1. amorphous HfO2 with 6.7 OH per nm², inhibitor layer of benzoic acid (bound by PhCOOH + OH* → C7H5O2* + H2O), 1.19 nm² cell: rev-vdW-DF2//r2SCAN+rVV10 (remark: r2SCAN+rVV10 missed its lab check on layers' densities and losses; one patch of a glass that a learned potential made) mean reaction energy of the molecules added between 0 and 0.8 per nm² -0.57 eV
2. amorphous Al2O3 with 7.2 OH per nm², MoCl5 adsorbed on a full inhibitor layer of benzoic acid (bound by PhCOOH + OH* → C7H5O2* + H2O; 4.5 per nm²), less one molecule per cell,, 1.11 nm² cell: transition-state theory on optB88-vdW//r2SCAN+rVV10 (remark: not checked against measurements; one patch of a glass that a learned potential made; the slab has a lower form; with estimated vibrations) Arrhenius activation energy of molecular desorption at 400 °C 0.82 eV, log10 k_des (k_des in s⁻¹) for desorption of the intact molecule at 250 °C 8.6, log10 k_des (k_des in s⁻¹) for desorption of the intact molecule at 400 °C 10.4, log10 k_des (k_des in s⁻¹) for desorption of the intact molecule at 550 °C 11.5
3. pristine (100) surface of TiN, Mo(CO)6 adsorbed on a full inhibitor layer of butyltrihydroxysilane (bound by Si(nBu)(OH)3 → SiC4H11O3* + ½ H2; 5.6 per nm²), surface cell area 1.78 nm²: rev-vdW-DF2//r2SCAN+rVV10 (remark: not checked against measurements) energy change on adsorption of the intact molecule (negative if bound) -0.26 eV
4. Si(100)-(2×1):NH2,H (one pair per dimer, NH2 confined to one side of the dimer row), reaction Si-H* + RuCp2 → Si-Ru(C5H5)* + CpH (RuCp2 = bis(cyclopentadienyl)ruthenium), surface cell area 1.18 nm²: r2SCAN+rVV10 (remark: not checked against measurements) energy change of reaction from isolated reactants to adsorbed products 1.39 eV, ΔEr for non-interacting reactants going to non-interacting products 1.80 eV, reaction energy between isolated reactants and isolated products, surface annealed 1.68 eV, product desorption energy 0.41 eV
5. bare Cu(111) slab, reaction Ru(tmm)(CO)3 → Ru(tmm)(CO)2* + CO* (Ru(tmm)(CO)3 = tricarbonyl(trimethylenemethane)ruthenium) at a full inhibitor layer of butylamine (bound by BuNH2 → C4H10N* + ½ H2; 6.1 per nm²), less one molecule per cell,, lateral cell area 1.48 nm², under 10 Pa of gas: transition-state theory on optB88-vdW//r2SCAN+rVV10 (remark: not checked against measurements; an unconfirmed saddle; with estimated vibrations) log10 of the forward rate constant from the adsorbed state (s⁻¹) at 250 °C -17.6, common logarithm of the rate coefficient for the reverse process (per second) at 250 °C 11.4, log10(forward TOF / s⁻¹) at 250 °C, without the back reaction -25.3
6. amorphous WO3 with 4.1 OH per nm² (a model of tungsten's native oxide), carrying the product of O-H* + MoCp2H2 → O-MoH2(C5H5)* + CpH, reaction MoH2(C5H5)* + H2 → MoH3* + CpH, surface cell area 1.46 nm²: r2SCAN+rVV10 (remark: not checked against measurements; one patch of a glass that a learned potential made) ΔEr for non-interacting reactants going to non-interacting products 1.83 eV
7. amorphous SiO2 surface with an OH density of 4.1 nm⁻², reaction [C6H5O]* + HfCl4 → Cl* + [C6H5O]HfCl3 at a full inhibitor layer of phenol (bound by phenol + OH* → C6H5O* + H2O; 4.1 per nm²), surface cell area 1.45 nm²: r2SCAN+rVV10 (remark: not checked against measurements; one patch of a glass that a learned potential made; the slab has a lower form) saddle-point energy relative to the isolated reactants 1.78 eV, reaction barrier from the adsorbed state 2.33 eV, energy change of reaction from isolated reactants to adsorbed products 0.15 eV, ΔEr for non-interacting reactants going to non-interacting products 0.73 eV
8. Cu2O(100) (5.6 bridging OH/nm², a model of copper's native oxide) after O-H* + MoOF4 → O-MoOF3* + HF, with its product in place, H2 adsorbed, surface cell area 1.43 nm²: transition-state theory on r2SCAN+rVV10 (remark: not checked against measurements; the precursor's own reaction is doubtful) Arrhenius activation energy of molecular desorption at 250 °C 0.01 eV, log10 of the attempt frequency for molecular desorption in s⁻¹ at 250 °C 12.7, log10 k_des (k_des in s⁻¹) for desorption of the intact molecule at 150 °C 12.6, log10 k_des (k_des in s⁻¹) for desorption of the intact molecule at 250 °C 12.6, log10 k_des (k_des in s⁻¹) for desorption of the intact molecule at 350 °C 12.6, log10 k_des (k_des in s⁻¹) for desorption of the intact molecule at 450 °C 12.6